Simulation summary

optB88-vdW//rev-vdW-DF2 run on MoO2Br2 adsorbed on Si-terminated tetragonal MoSi2(112) precovered with 6.5 CH3 per nm², surface cell area 1.24 nm² (remark: the same calculation in rev-vdW-DF2 missed its lab check on clean surfaces; the surface itself rearranges; the layer rearranges into a higher form than its reference, and a lower one may exist; it may split as it lands; an adsorbed state may be short-lived; the layer has a lower arrangement that the search missed; may include a further rebuilding of the surface) finished: adsorption energy relative to that on the clean surface (positive = destabilized) = 1.42 eV
HSE06-D3(BJ) on r²SCAN+rVV10 geometries run on a bilayer of ZrSSe (Se-Zr-S from the bottom) on ZrS2 in AbC CbA stacking, sites lettered from the bottom, anions in capitals, strained to a common lattice (remark: not checked against measurements) finished: potential step (top vacuum minus bottom vacuum) = 58.6 mV
r²SCAN ΔSCF run on amorphous 1:2:1 indium-gallium-zinc oxide, O atom (neighbours Ga at 1.77 Å (which has 3 O), Zn at 1.98 Å (4 O), In at 2.10 Å (5 O); 3.03 Å from the defect) at an O vacancy (charge 0; the missing O was bonded to 1 In and 2 Ga; nearest metals Ga at 1.6 Å, In at 1.9 Å, Ga at 2.4 Å, Zn at 2.8 Å and In at 3.6 Å) (remark: not checked against measurements; a learned potential made the glass) finished: ΔE_B(O 1s) with respect to the pristine-film O average = 0.09 eV
rev-vdW-DF2 run on adsorbed TaBr5 on the aluminum-terminated (110) surface of Al3Ta already bearing 5.0 C2H5 per square nanometer, surface cell area 1.4 nm² finished: total net Bader charge summed over the adsorbate atoms = -0.05 e, ΔWF on adsorption = 0.25 eV, top harmonic vibrational frequency of the adsorbed species = 271 cm-1